Calculated properties

Crystal, Functional, Remark, Log10 of an upper bound on the high-pressure rate constant in s⁻¹ (200 °C), Log10 of an upper bound on the high-pressure rate constant in s⁻¹ (300 °C), Log10 of an upper bound on the high-pressure rate constant in s⁻¹ (400 °C)
gas-phase reaction Pt(C5Me5)Me3 → PtMe3 + C5Me5, a collision-limit estimate on ωB97M(2)//PBE0-D3(BJ), not checked against measurements; far from the other functionals, -18.5, -11.6, -6.9